Calculated properties

HSE06 predicts that tetragonal KO2 (space group I4/mmm, tetragonal) has an O spin moment of 0.31 Bohr magnetons. r2SCAN+D4 gives tetragonal CsO2 an O spin moment of 0.31 Bohr magnetons.